{"formula": "polar orthorhombic Hf₀.₅Zr₀.₅O₂ with Ce substituting for 6.25% of the cations", "case": "epitaxially strained to the (001) plane of the polar phase at +1% biaxial strain, in its own lowest-energy orientation, single Hf₁₅Zr₁₅Ce₂O₆₄ SQS", "xc": "r2SCAN+rVV10", "effective CN of Ce": 6.7, "average bond distance of Ce to its bonded neighbors [angstrom]": 2.269, "effective CN of Hf": 6.7, "average bond distance of Hf to its bonded neighbors [angstrom]": 2.139, "effective CN of Zr": 6.7, "average bond distance of Zr to its bonded neighbors [angstrom]": 2.151}
{"formula": "Ce-doped monoclinic HfO₂ (P21/c) with 6.25% of cation sites substituted", "case": "epitaxially strained to the (111) plane of the polar phase at +2% biaxial strain, in its own lowest-energy orientation, single Hf₃₀Ce₂O₆₄ SQS", "xc": "r2SCAN+rVV10", "effective CN of Ce": 6.6, "average bond distance of Ce to its bonded neighbors [angstrom]": 2.247, "effective CN of Hf": 6.7, "average bond distance of Hf to its bonded neighbors [angstrom]": 2.128, "effective CN of O": 3.4, "average bond distance of O to its bonded neighbors [angstrom]": 2.130}
{"formula": "antipolar orthorhombic (Pbca) ZrO2 with Ce on 6.25% of the cation sites, with the dopants filling adjacent cation planes in turn, normal to the polar phase's c axis", "case": "unstrained Zr₃₀Ce₂O₆₄ supercell", "xc": "r2SCAN+rVV10", "effective CN of Ce": 6.8, "average bond distance of Ce to its bonded neighbors [angstrom]": 2.263, "effective CN of Zr": 6.8, "average bond distance of Zr to its bonded neighbors [angstrom]": 2.152, "effective CN of O": 3.4, "average bond distance of O to its bonded neighbors [angstrom]": 2.155}
{"formula": "Ce-doped t-ZrO₂ (P42/nmc, 12.5% Ce on cation sites)", "case": "epitaxially strained to the (001) plane of the polar phase at -2% biaxial strain, in its own lowest-energy orientation, single Zr₂₈Ce₄O₆₄ SQS", "xc": "r2SCAN+rVV10", "effective CN of Ce": 7.6, "average bond distance of Ce to its bonded neighbors [angstrom]": 2.297, "effective CN of Zr": 6.6, "average bond distance of Zr to its bonded neighbors [angstrom]": 2.153, "effective CN of O": 3.4, "average bond distance of O to its bonded neighbors [angstrom]": 2.170}
{"formula": "polar orthorhombic (Pca21) Hf0.5Zr0.5O2 with Ce on 12.5% of the cation sites", "case": "stress-free, one quasi-random Hf14Zr14Ce4O64 cell", "xc": "r2SCAN+rVV10", "effective CN of Ce": 6.7, "average bond distance of Ce to its bonded neighbors [angstrom]": 2.269, "effective CN of Hf": 6.8, "average bond distance of Hf to its bonded neighbors [angstrom]": 2.137, "effective CN of Zr": 6.7, "average bond distance of Zr to its bonded neighbors [angstrom]": 2.148}